We ran HSE06 on r2SCAN geometries on an La atom inserted into amorphous SnO₂ (charge state +3, E_F at midgap, averaged over the lowest-energy site of each cell) (remark: not checked against measurements; a learned potential made the glass) and found that its incorporation energy relative to an isolated La atom is -14.61 eV.
We ran HSE06 hybrid DFT on an O vacancy near the interface of amorphous ZrO2 on amorphous Al2O3 (3.2 Å into the amorphous ZrO2 from interface 1, at a site bonded to 3 Zr) (remark: one site in one model; shallow levels aren't counted; a lower structure may be missing) and found that its energetically favored charge state with the Fermi level at the top of the valence band of amorphous ZrO₂ is 2 e and its stable charge state at the CBM of amorphous ZrO₂ is 0.00 e.
We ran ωB97M-V//ωB97X-D3(BJ) on the reactant complex of the gas-phase protolysis Rh(EtCp)(cod) + HCl → Rh(cod)Cl + EtCpH (singlet; EtCpH: 1-ethylcyclopentadiene, cod: 1,5-cyclooctadiene) (remark: not checked against measurements) and found that its ΔH(298 K) relative to separated reactants is -28.8 kJ/mol.
When gaseous RuH(iPr-amd)(CO)2 (name: dicarbonyl(N,N'-diisopropylacetamidinato)hydridoruthenium) is calculated with ωB97M-V without VV10//ωB97X-D3(BJ) (remark: not checked against measurements), the rotationally averaged electronic polarisability in the static limit is 26.9 Å^3.
We ran optB86b-vdW on a bilayer of GaSe-type Ga2SSe (S-Ga-Ga-Se from the bottom) on HfS2 in AbC BccB stacking (atomic planes listed from the bottom, A/B/C for anions, layers strained to share one in-plane unit cell) (remark: not checked against measurements) and found that its dipole potential step (upper vacuum relative to lower vacuum) is 255.2 mV, its interlayer shear frequency ω_S in the rigid-layer model is 12.1 cm^-1 and its rigid-layer LBM frequency is 29.1 cm^-1.
When an O atom (bonded to 1 In and 2 Ga; 3.99 Å from the defect) at an O vacancy holding one H (charge +1; as H on metal; the missing O was bonded to 2 In and 2 Ga; nearest metals Ga at 1.9 Å, In at 2.1 Å, In at 2.3 Å, Ga at 2.5 Å and Ga at 3.7 Å) in amorphous In-Ga oxide (In:Ga = 1:2) is calculated with HSE06 on r2SCAN geometries (remark: such values missed their lab check; a learned potential made the glass; the structure isn't a minimum in HSE06), the electric quadrupole coupling constant C_Q of the O-17 nucleus is 6.29 MHz.
When a Ru atom (in O3Ru; bonded to 3 O, and to Si and 2 Co of the surface) of reacted RuO4 (split into O3Ru (on Co and Si) and O (on Co and Si)) on (111)-oriented CoSi₂ with a bare surface ending in the atomic planes Si, Co, Si (surface coverage 0.91 nm⁻²) is calculated with PBEsol ΔSCF on r2SCAN+rVV10 geometries (remark: its lab check passed, but had no case like this; its calibration, in a metal, may not carry over; other products may be lower; less sure for a transition metal in a compound), the binding energy of the Ru 3d5/2 photoemission line (zero at the Fermi level, calibrated using one measured line) is 279.91 eV.
When monoclinic Ga₂O₃(010) (space group C2/m, monoclinic) (β-gallia-type structure, axes b < c < a, β = 104°, 13.7 Å slab, relaxed in the 1×1 cell, a cut that shares one atomic plane's atoms between the two sides, with Ga and O outermost on both sides, for the O atom 0.21 Å below the outermost atom) is calculated with r2SCAN meta-GGA (remark: a lower structure may be missing; may depend on the slab's thickness; the clean faces are a reconstruction, which may need heat to form), the vertical shift from the bulk lattice site (positive towards the vacuum) is -0.06 Å, the displacement parallel to the surface from the ideal bulk site is 2.14 Å, the q_Bader is -1.21 e and the d_min(O-Ga) is 1.785 Å.
When the aqueous cleavage of the In-O bond of In(OH)₂(H₂O)-OZn(OH)(H₂O)₂ (a cluster model of an oxide of In, Ga, Zn or Sn, such as IGZO or ITO) by H₃PO₄ (3 extra explicit H2O, [etchant] = 1 M, incoming ligand coordinates to the metal first) is calculated with ωB97M-V/SMD//B3LYP-D4 (remark: this method missed its lab check; the change with temperature is unreliable; the metal has fewer neighbors than in many solids, so may react far more easily than its film; the metal may hold too few waters; ωB97M-V's barriers on metals are below measured ones; forms with a further bridge, which can be much lower, were left out), the ΔG‡ at 80 °C (maximum rise in G from the reactants or any prior on- or off-path minimum) is 37.8 kJ/mol, the common logarithm of the transition-state theory (TST) rate per bond per second in 1 molar etchant at 80 °C is 7.3, the ΔG‡ at 160 °C (maximum rise in G from the reactants or any prior on- or off-path minimum) is 40.9 kJ/mol and the common logarithm of the transition-state theory (TST) rate per bond per second in 1 molar etchant at 160 °C is 8.0.
When the reaction Mo((CH3)3CN)2Cl2* → Mo((CH3)3CN)Cl2* + (CH3)3CN* on Mo(110) precovered with 3.4 C2H5 per nm² (1.75 nm² cell) is calculated with RPBE//rev-vdW-DF2 (remark: it may split as it lands), the energy barrier for the surface reaction from the adsorbed initial state is 1.31 eV.
We ran r2SCAN+rVV10//rev-vdW-DF2 on O₂* → 2 O* on MeCp-precovered Rh(211) (1.7 MeCp nm⁻²) (periodic surface cell of 1.78 square nanometres) (remark: the same calculation in rev-vdW-DF2 missed its lab check on clean surfaces' barriers; the layer has a lower arrangement that the search missed; counts from the reactant's rearranged layer; the top may be too high, as its layer is in a higher form than the reactant's; any barrier to entering the layer is left out; the slab's lower magnetic state isn't used) and found that its E_TS relative to the gas-phase reactant is -2.05 eV.
When Ti on Hf's site in HfSiO4 (space group I41/amd) (charge -1, spin 1/2, about D2d symmetry, nucleus: O with 1 Si at 1.62 Å and 2 Hf at 2.12 to 2.25 Å, 4.05 Å from the atom with the most spin, mean of 8 alike) is calculated with r2SCAN on HSE06 geometries (remark: in a test radical the isotropic part was over 25% off the all-electron value), the isotropic hyperfine parameter a for ¹⁷O is -0.32 MHz and the ¹⁷O dipolar hyperfine coupling T (A∥ = a_iso + 2T) is -0.19 MHz.
We ran HSE06 on r2SCAN geometries on a Zn atom (with a share of the trapped electrons; neighbours O at 1.95, 2.09 and 2.14 Å; H at 2.18 Å; nearest metal Ga at 2.47 Å; 2.08 Å from the defect) at an O vacancy holding one H (charge -1; as H on metal; the missing O was bonded to 2 Ga and 1 Zn; nearest metals Ga at 1.9 Å, Zn at 2.1 Å, Ga at 2.6 Å, Zn at 3.0 Å and Zn at 3.1 Å) in amorphous ternary oxide containing gallium and zinc in a mole ratio of 1 to 1 (remark: such values missed their lab check; a learned potential made the glass; metals trap two of the electrons) and found that its ⁶⁷Zn quadrupolar coupling constant C_Q is 39.3 MHz and its η_Q is 0.70.
When an O atom (bonded to 1 Ga and 3 Zn; 3.33 Å from the defect) at an O vacancy holding one H (charge +1; as H on metal; the missing O was bonded to 1 Ga and 3 Zn; nearest metals Ga at 1.8 Å, Zn at 2.0 Å, Zn at 2.3 Å, Zn at 2.8 Å and Ga at 3.4 Å) in amorphous In-Ga-Zn oxide (In:Ga:Zn = 1:3:6) is calculated with LAK on r2SCAN geometries (remark: such values missed their lab check; a learned potential made the glass), the electric quadrupole coupling constant C_Q of the O-17 nucleus is -2.09 MHz.
When gaseous SnMe2F2 (name: difluorodimethyltin) is calculated with binary-encounter-Bethe (BEB) theory on G0W0 levels//ωB97X-D3(BJ) (remark: not checked against measurements), the electron energy at the ionization cross section maximum is 84 eV.
When a periodic (111) heterostructure of alternating SrZrO₃ and BaZrO₃ perovskite layers (1 and 1 cation planes in turn, stress-free, space group Pmn21, pseudocubic axes a ≤ b ≤ c) is calculated with DFT-LDA (remark: not checked against measurements), the lattice constant a is 4.089 Å, the unit cell parameter b is 4.109 Å, the length of lattice vector c is 4.109 Å, the unit-cell volume per formula unit (V/Z) is 69.05 Å^3, the mean angle subtended at a shared anion by adjacent octahedral cations is 160.8 ° and the largest deviation of α, β or γ from 90° is 0.1 °.
When Rh incorporated on the Ti sublattice in rutile TiO₂ (space group P4₂/mnm, tetragonal) (spin moment 2 μB at q = +1, 1 μB at q = 0, metastable structure at q = +1 and 0) is calculated with HISS (remark: depends on the cell's size; such barriers missed their lab check, and real ones can be far lower), the electron capture barrier E_b (classical, CCD, initial charge state q = +1) is 1.66 eV and the Marcus-theory energy barrier to electron capture, initial charge +1 is 1.68 eV.
We ran rev-vdW-DF2//r2SCAN+rVV10 on the reaction Zr(OH)* + 3 F* → Zr vacancy + ZrF3(OH)(g) at a top Zr atom (originally bonded to 6 F; already out on the surface, 6.4 Å from its lattice site) on fluorinated monoclinic ZrO2(-111), with 18.0 F per nm² (in a rebuilt form of the surface, 1.33 nm² cell) (remark: not checked against measurements; includes a rearrangement of the surface; the surface has many rebuilt forms, and lower ones may exist; the surface is metastable, as it has a lower form) and found that its energy required for desorption of the etch product is 1.88 eV.
When the splitting of surface-bound CH₃OH into surface-bound CH₃O and H on the iridium (111) surface already carrying 1.9 ethylcyclopentadienyl ligands per square nanometer (periodic surface cell of 1.61 square nanometres) is calculated with r2SCAN+rVV10//rev-vdW-DF2 (remark: not checked against measurements), the ΔE_rxn (species adsorbed separately) is 0.07 eV.
When a N–Ta defect pair (Nᵢ–Ta_Hf) in monoclinic HfO₂ (space group P2₁/c, monoclinic) (minimum-energy configuration at every charge state) is calculated with DD-r2SCAN (remark: not checked against measurements), the relaxation volume in charge state 0 is 4.9 Å^3, the strain derivative of the formation energy in charge state 0 under tensile biaxial strain in the (001) plane is 86 meV/% and the formation energy change per unit tensile strain under [100] uniaxial stress, defect charge 0 is -27 meV/%.
When the reaction Si-O + HCl → Si-Cl + H-O of one molecule with one Si-O bond in amorphous SiO2 of low density (at one 1.62 Å bond picked as typical, with the attacked Si bonded to 4 O, and the leaving O to 2 Si at an angle of 123° to the bond) is calculated with r2SCAN on r2SCAN+rVV10 geometries (remark: barely checked against measurements; the glass is a bond-switching model; probably about 0.2 eV too low, to judge by coupled cluster on molecules), the TS energy (relative to the isolated molecule and bare glass) is 2.06 eV and the E_a (from the molecule's lowest state next to the bond) is 2.22 eV.
We ran r2SCAN meta-GGA on Hf diffusion by exchange with a vacancy in cubic Al₃Sc (space group Pm3̄m, cubic) (begun from Hf on an Al site and an Al vacancy, lowest pair configuration with Hf relocated to an Sc site) (remark: not checked against measurements; the host rearranges differently round the pair and the lone vacancy) and found that its solute–vacancy binding energy (positive = attractive) is 0.35 eV.
When the reaction P(SiH3)3(g) + Cl* → P(SiH3)2* + SiH3Cl(g) (exchange with a surface group; the two bonds swap partners) at a surface Si atom on Cl-passivated Si(001)-2×1 (computational cell spanning 2.36 nm^2) is calculated with r2SCAN+rVV10 (remark: not checked against measurements; includes a rearrangement after desorption), the overall E_a (max. rise from any state to a later state, incl. desorption) is 1.36 eV.
We ran HSE06 ΔSCF on r2SCAN geometries on an In atom (with a share of the trapped electrons; neighbours O at 2.16, 2.17, 2.20 and 2.64 Å; nearest metal In at 2.83 Å; 4.54 Å from the defect) at interstitial H (charge -1; as a hydroxyl; nearest metals Ga at 2.5 Å, In at 2.6 Å, In at 2.7 Å, Ga at 2.8 Å and In at 3.5 Å) in amorphous ternary oxide containing indium and gallium in a mole ratio of 2 to 1 (remark: not checked against measurements; a learned potential made the glass; it may ionize in a larger cell; metals trap two of the electrons, and in HSE06 such forms are almost never as stable as charge +1; without the cell's charged background, about 0.2 eV higher per unit of positive charge) and found that its In 3d core-level shift (CLS) from the mean In binding energy in the pristine film is -0.62 eV.
When a Zn atom (bonded to 4 O at 1.94 to 2.15 Å) in amorphous ternary oxide containing indium and zinc in a mole ratio of 1 to 5 (defect-free quenched configuration #5) is calculated with r2SCAN with semicore states (remark: such values missed their lab check; a learned potential made the glass), the ⁶⁷Zn quadrupolar coupling constant C_Q is -27.1 MHz.
When an N atom (in C5H14NOSn; bonded to 2 C and Sn, and to Ga of the surface) of the adsorbed product of the step O-Sn(iPr)(NMe2)2* + H2O → O-Sn(iPr)(NMe2)(OH)* + HNMe2 (earlier: Sn(iPr)(NMe2)3 binds at O-H and loses NMe2 as HNMe2) on a-InGaZnO₄ with OH coverage of 6.9 nm⁻² (surface coverage 0.86 nm⁻²) is calculated with HSE06 ΔSCF on r2SCAN+rVV10 geometries (remark: its lab check passed, but had no case like this; one small patch, and a learned potential made the glass; the surface is metastable, as it has a lower form; the product may have lower forms), the BE(N 1s) relative to E_vac of the surface prior to adsorption (single-line experimental calibration) is 403.85 eV.
We ran DD-PBE0 on HSE06 geometries on Hg on Al's site in alpha-Al2O3 (space group R-3c) (charge 0, spin 1/2, about C1 symmetry, nucleus: Al with 6 O at 1.84 to 1.97 Å, 1.89 Å from the atom with the most spin) and found that its quadrupole coupling constant C_Q(²⁷Al) is -3.07 MHz and its atomic spin population (Voronoi partitioning) is -0.003 electrons.
We ran DFT-LDA on polar orthorhombic Hf₀.₅Zr₀.₅O₂ (space group Pca2_1) with 6.25% of the cations replaced by Al and 6.25% by Ta ((001) epitaxial film, biaxial strain of -2%, alloy modelled by one Hf₁₄Zr₁₄Al₂Ta₂O₆₄ SQS, spatially uniform switching via a tetragonal structure) (remark: not checked against measurements; the tetragonal structure is distorted) and found that its ΔE_sw (switching barrier) is 58.9 meV per formula unit, its energy difference between the reversed and initial states at fixed dopant positions is 2.7 meV per formula unit and its P_s along c (ΔP/2) is 59.0 μC/cm2.
When wurtzite ZnO with Ca on 50% of the cation sites (stress-free, one quasi-random Zn24Ca24O48 cell) is calculated with r2SCAN meta-GGA (remark: the same calculation in r2SCAN+rVV10 missed its lab check), the ε_∞ perpendicular to c is 3.60 and the electronic dielectric constant along [0001] is 3.60.
When the reaction Si-H + CH3OH → Si-OCH3 + H2 of one molecule with one Si-H bond in hydrogenated amorphous silicon, with 10% H (modelled as H12Si108) (at one 1.49 Å bond picked for a low product, with the attacked Si bonded to 1 H and 3 Si, and the leaving H to 1 Si) is calculated with transition-state theory on r2SCAN+rVV10 (remark: not checked against measurements; a learned potential made the glass; no tunnelling or back reaction), the log10 of the frequency factor in s⁻¹ at 25 °C, zero-point term included is 14.5, the log10 of the rate constant in s⁻¹ from the pre-reaction complex at 400 °C is 3.1, the log10 of the frequency factor in s⁻¹ at 400 °C, zero-point term included is 13.3, the log10 of the rate constant in s⁻¹ from the pre-reaction complex at 900 °C is 7.1 and the log10 of the frequency factor in s⁻¹ at 900 °C, zero-point term included is 13.0.
We ran PBEsol on HSE06 geometries on a Si–Ga defect pair (Si_Ge–Ga_Ge) in rutile GeO₂ (space group P4₂/mnm, tetragonal) (charge 0, spin 1/2, about Cs symmetry, nucleus: Ge with 6 O at 1.88 to 1.93 Å, 4.29 Å from the atom with the most spin) (remark: the isotropic part lacks core polarization) and found that its isotropic ⁷³Ge hyperfine constant is 1.54 MHz and its b(⁷³Ge) (hyperfine tensor with A∥ = a + 2b) is 0.01 MHz.
When an N vacancy near the interface of Si3N4 on the polar faces of GaN (6.0 Å into the GaN from interface 2, the N face, (000-1), of GaN against Si3N4, at a site bonded to 4 Ga) is calculated with TASK (remark: one site in one model; the same calculation in HSE06 missed its lab check), the E_t − E_v (+1/0), GaN is 2.54 eV and the E_t − E_v (0/-1), GaN is 2.61 eV.